wurtzite GaN [P63mc], Ge on Ga's site next to In on Ga's site, charge +1, atom: Ge with 4 N at 1.86 to 1.89 Å, part of the defect / HSE06 ΔSCF on r²SCAN geometries (remark: such values missed their lab check) / Ge 2p core-level binding energy shift relative to substitutional Ge on the Ga site in charge state +1 -0.05 eV
As dangling bond (backed by one As, one Ga and one In) with added SH near the interface of Al2O3 on As-terminated In0.5Ga0.5As(001), depth 1.3 Å in In0.5Ga0.5As from interface 2, between its lower As-terminated (001) face and Al2O3 / HISS (remark: one site in one model; the defect moves or rebonds away from this site; the site was built around H, so may be tight; a lower structure may be missing; the passivant also bonds to other atoms; a nearby site is lower; a lower state of another sort isn't counted; not checked against measurements) / binding energy (positive if bound) relative to a free SH radical, Fermi level at the VBM of In0.5Ga0.5As 2.02 eV
bare NiSi(010), in the setting Pnma, whose b is the shortest axis, surface Ni atom (bonded to H and 5 Si, and to Si of the adsorbate; 0.1 Å above the adsorbate-free surface's top heavy atom) beside intact adsorbed SiH2(NHtBu)2, coverage 0.44 per nm² / PBEsol ΔSCF on r²SCAN+rVV10 geometries (remark: its lab check passed, but had no case like this; the thin slab distorts; the surface is metastable, as it has a lower form; its calibration, in a metal, may not carry over) / Ni 2p3/2 binding energy (referenced to the Fermi level, calibrated to one measured line) 853.43 eV
hydroxylated anatase TiO2 (001) facet with 4.7 singly coordinated OH groups per nm², N atom (bonded to 3 Si, and to Ti of the surface) of intact adsorbed trisilylamine, areal coverage of 0.78 per square nanometer / HSE06 ΔSCF on r²SCAN+rVV10 geometries (remark: its lab check passed, but had no case like this; the real surface's full reconstruction is left out) / N 1s BE (vs. E_vac of the adsorbate-free surface, one-point calibration to experiment) 403.24 eV
bare AlN(10-10) surface, ordered monolayer of the thiol C11H24S (R-SH → RS* + H*, R = undecyl, H* on a surface anion), surface density 3.24 molecules per nm², 1 in each cell / optB88-vdW on rev-vdW-DF2 geometries (remark: this kind of calculation missed its lab check; such changes were mostly too negative) / change in work function after coating, taken as the vacuum-level step with band bending neglected -0.85 eV
cubic Si [Fd-3m, cubic], Co_i at the 90° Shockley partial, Burgers vector 1/6⟨112⟩, line along ⟨110⟩, glide plane (111), core structure: glide set, with the single-period reconstruction, one defect per 15.4 Å of line / r2SCAN / shortest bond length of Co at the dislocation core in the 0 charge state 2.21 Å / Loewdin partial charge of the cobalt atom at the dislocation core, for overall defect charge 0 0.48 e / m_Hirshfeld(Co) at the dislocation core, q = 0 0.58 Bohr magnetons / distance from the dislocation core center to the most stable site, q = 0 1.6 Å / percentage excess in Voronoi volume, in the pristine core, at its preferred site in charge state 0 -1.7 %
α-cristobalite SiO2(101) with 4.9 single silanols per nm², C atom (in a molecule with no bond to the surface; bonded to 2 H and 2 C; one of 2 alike) of intact adsorbed (1,3-cyclohexadiene)(methylcyclopentadienyl)iridium, coverage 0.61 per nm² / HSE06 ΔSCF on r²SCAN+rVV10 geometries (remark: not checked against measurements) / core-level C 1s binding-energy shift (relative to C bonded to 2 H and 2 C in gaseous Ir(MeCp)(chd)) 0.13 eV
amorphous In-Ga oxide (In:Ga = 3:1), In atom (bonded to 6 O; 3.14 Å from the defect) at interstitial H (charge -1; as a hydroxyl; nearest metals In at 2.5 Å, Ga at 2.7 Å, In at 2.8 Å, In at 2.8 Å and In at 3.1 Å) / r2SCAN (remark: such values missed their lab check, which had only other elements; a learned potential made the glass; metals trap two of the electrons, and in HSE06 such forms are almost never as stable as charge +1; the sign means little, as η is near 1) / ¹¹⁵In NQCC (C_Q) -203 MHz / asymmetry ηQ of the quadrupole coupling tensor 0.96